First-principles data

crystal  system  functional  result
Na(110) on B-ended VB2(0001) (aluminium diboride structure)  -  r2SCAN+rVV10  interfacial cleavage energy 2.03 J/m2; work of adhesion W_ad (at most 2γ_metal) 0.53 J/m2; Young–Dupré contact angle 0 degrees; interfacial distance 2.14 angstrom
interstitial H at the Al₀.₅Ga₀.₅As/GaAs(001) interface  1.56×10¹⁴ cm⁻²  DFT (r2SCAN)  E_seg (relative to bulk GaAs) -0.07 eV; E_seg (relative to bulk Al₀.₅Ga₀.₅As) 0.04 eV; partition energy E_part (in Al₀.₅Ga₀.₅As − in GaAs) -0.11 eV